First-principles data

B4Ti3 (space group Immm, orthorhombic) by r²SCAN => net spin moment 0.0 Bohr magnetons per atom
H2Hf3N4 (space group R-3m, rhombohedral) by r²SCAN => calculated VBM–CBM gap 0.0 eV
CuMg3S5Y (space group Pnnm, orthorhombic) by r²SCAN => crystallographic density D_x 3.51 g/cm3, energy relative to the most stable decomposition products 41 meV/atom, E_coh 4.40 eV atom⁻¹
Fe3GaPtRh (space group Imm2, orthorhombic) by r²SCAN => crystallographic density D_x 11.21 g/cm3, energy relative to the most stable decomposition products 40 meV/atom, E_coh 5.00 eV atom⁻¹, electronic density of states at the Fermi level N(E_F) 0.37 per eV per atom
AuCu (space group C2/m, monoclinic) by r²SCAN => net spin moment 0.0 Bohr magnetons per atom
MoN2Zr (space group Pnma, orthorhombic) by r²SCAN => bulk modulus 292 GPa
HfTa2C3 (space group Immm) by r²SCAN => modulus of elasticity in shear 224 GPa, modulus of elasticity 542 GPa
LiIrPd3Zn3 (space group Cmme) by r²SCAN => modulus of elasticity in shear 66 GPa, modulus of elasticity 174 GPa
ordered Cs0.25Li0.75Pt2Al4 (space group R-3m, rhombohedral) by r2SCAN, with faces that a learned potential relaxed and DFT didn't => E_f (5 nm NP, from slabs relaxed by MLIP, not DFT) -0.741 eV atom⁻¹
Cu3N4S4Zr4 (space group R-3m, rhombohedral) by r²SCAN => bulk modulus 135 GPa
As3B5S3 (space group Cc, monoclinic) by r2SCAN+rVV10 => bulk modulus 114 GPa
F2ORb6Se (space group R-3, rhombohedral) by HSE06 => calculated minimum direct band gap 2.03 eV
GeSeTi (space group P4/nmm, tetragonal) by r²SCAN => crystallographic density D_x 6.47 g/cm3, E_coh 4.55 eV atom⁻¹, electronic density of states at the Fermi level N(E_F) 0.236 per eV per atom
Pr3Ru4Ge13 (space group Pm-3n), (210) surface by r²SCAN => surface energy σ 1.1 J m-2
GeO6SiSn (space group P4_2nm, tetragonal) by HSE06 => calculated minimum direct band gap 4.13 eV, calculated E_g^SOC 4.13 eV, crystallographic density D_x 6.07 g/cm3, energy relative to the most stable decomposition products 134 meV/atom
Be4Hf10HgSi8Ta2Te4 (space group C2/m, monoclinic) by r2SCAN+rVV10 (remark: with spin-orbit coupling) => energy relative to the most stable decomposition products 61 meV/atom
(110)-oriented AcGe3Ru surface (space group Pm-3n, cubic) by r²SCAN (remark: perhaps lowered by a distortion) => surface energy σ 0.9 J m-2
CoTa (space group Cmcm, orthorhombic) by r²SCAN => crystallographic density D_x 14.02 g/cm3, energy relative to the most stable decomposition products 63 meV/atom, E_coh 6.49 eV atom⁻¹, electronic density of states at the Fermi level N(E_F) 0.37 per eV per atom
(01-18)-oriented BeGeO3 surface (space group R-3c, rhombohedral) by r²SCAN => ionization energy 7.8 eV
Ba12SrO6(O2)7 (space group I4/mmm), (001) surface by r²SCAN (remark: from the mean of two faces 1.0 eV apart; the crystal distorts in a learned potential) => semi-local DFT ionization potential (IP) 3.26 eV, electron affinity E_ea calculated with a semilocal XC functional 1.37 eV
CsPdRh2Te6 (space group P-31m, trigonal) by r²SCAN => exfoliation energy (E_exf) 24.9 meV/Å²
GaHf2N (space group P6_3/mmc, hexagonal) by r²SCAN => V/N 15 Å³ per atom
barium pyroborate (Ba2B2O5) (space group P2_1/c, monoclinic) by r²SCAN => crystallographic density D_x 4.38 g/cm3
MgSi2Sr2 (space group P4/mbm, tetragonal) by r²SCAN => E_f -0.4 eV atom⁻¹